DFT results

crystal, space group, theory, V/N [Å3/atom]
tetragonal LaGdV2O8, I-4m2, GGA-PBE, 14.8